Task: estimate the r2SCAN+rVV10 result for neutral zirconium on the zinc site in ZrAgZnSn [Pmmm, orthorhombic] (32-atom cell).
Answer: density of states within about 0.4 eV of the Fermi level 0.370 states/eV per atom